clean Rh(111), C atom (in CO; bonded to O, and to 3 Rh of the surface; one of 2 alike) of reacted dicobalt hexacarbonyl tert-butylacetylene (split into C10H10Co2O4 (on Rh) and 2 × CO (on Rh)), 1.01 nm⁻² coverage | r2SCAN+rVV10 (remark: other products may be lower) | bond length C-O 1.18 Å | shortest bond length C-Rh (to the surface) 2.03 Å | longest bond length C-Rh (to the surface) 2.12 Å | height above the adsorbate-free surface's top heavy atom 1.5 Å
hcp Ru Σ7 (21-30)[0001] symmetrical tilt grain boundary with W impurity, Ru-site substitution at the site of greatest compression, GB area per solute 0.61 nm² | r2SCAN meta-GGA (remark: this method missed its lab check) | segregation energy from a substitutional site in bulk Ru (negative if bound) -0.15 eV
otherwise clean Si0.5Ge0.5(001)-2×1, strained to the lattice of Si (−2.0%), reaction SiH3* → SiH2* + H* (decomposition of an adsorbed fragment; the group's H moves to a surface Si atom that is three or more bonds from its site, and its Si atom bonds to a surface Ge atom that is two bonds from its site) at the two atoms of one dimer (Si-SiH3 and Si-H), 2.36 nm² cell | HSE06-D3(BJ)//r2SCAN+rVV10 (remark: not checked against measurements; one random arrangement of the alloy; the reference surface relaxed to a lower form) | reaction energy (to the product, at the best site found) -0.52 eV
the gas-phase dissociation Ru(PhEt)⁻ → Ru⁻ + PhEt, PhEt: ethylbenzene | ωB97M-V//ωB97X-D3(BJ) (remark: not checked against measurements; an atom's spin-orbit lowering may be too small) | dissociation energy at 0 K 1.27 eV
AlNi (space group Pm-3m), interstitial Br atom, p(Br2) = 1 bar, compound formation neglected | r2SCAN meta-GGA (remark: not checked against measurements; the small cell strains the interstitial, raising its energy) | log10 of the solubility in Br atoms per host atom (100 °C) -110.5 | log10 of the solubility in Br atoms per host atom (400 °C) -63.1 | log10 of the solubility in Br atoms per host atom (800 °C) -41.1
a-InGaZnO (In:Ga:Zn = 1:3:2) with one O atom replaced by F, original O coordination: 1 Ga at 1.79 Å, 2 Zn at 1.94 and 2.10 Å, 1 In at 2.41 Å, electron chemical potential at the CBM, referred to half a molecule each of F2 and O2 | HSE06 hybrid DFT (remark: a learned potential made the glass; not checked against measurements; one site in one model; the ion has left its site, so it's more like an interstitial near a neutral vacancy) | formation energy (charge -1) 0.05 eV
amorphous InGaZnO4 of low density (4.75 g/cm³), In atom (bonded to 5 O at 2.07 to 2.24 Å), defect-free, quenched sample 7 | r2SCAN meta-GGA (remark: such values missed their lab check, which had only other elements; a learned potential made the glass) | quadrupole coupling C_Q of ¹¹⁵In -102 MHz | field-gradient asymmetry η 0.82
elementary step NH3* + Cl* → NH2* + HCl* on Al/Sc-terminated Al3Sc(111) | optB88-vdW//rev-vdW-DF2 (remark: not checked against measurements) | reaction energy (each species adsorbed separately) 1.38 eV
hexagonal wurtzite ZnO, (0001)-oriented film, +2% biaxial strain | DFT (PBEsol) (remark: not checked against measurements) | electromechanical coupling kt² 11.5 %
polar Pca2₁ HfO2 with cation-site fractions of 3.12% Ca and 6.25% Nb, zero external stress, one Hf29Nb2CaO64 SQS supercell, one domain, index 1 for the long axis and 3 for the polar axis, pointing along P relative to fluorite | DFT-LDA (remark: not checked against measurements) | piezoelectric constant d33 -2.5 pm/V | piezoelectric constant d31 -1.7 pm/V | piezoelectric constant d32 -1.9 pm/V | piezoelectric constant d15 -1.5 pm/V | piezoelectric constant d24 8.0 pm/V | piezoelectric constant d33,f of a clamped film (along c) -3.71 pm/V
Si(100)-2×1 surface saturated with H–Si–Si–OH dimers, all oriented the same way within a row, Cl atom (bonded to Si of the surface) of reacted ClF3 (split into Cl (on Si) and 3 × F (on Si)), 0.85 nm⁻² coverage | r2SCAN ΔSCF on r2SCAN+rVV10 geometries (remark: other products may be lower) | core-level Cl 2p3/2 binding energy (from the vacuum level of the adsorbate-free surface, calibrated to one measured line) 204.22 eV
SiHMe3 adsorbed on bare Ge(100), with buckled dimers (p(2×2)), coverage 0.78 × 10¹⁴ cm⁻², molecular state | rev-vdW-DF2//r2SCAN+rVV10 (remark: the same calculation in r2SCAN+rVV10 missed its lab check) | adsorption energy (negative if bound) -0.62 eV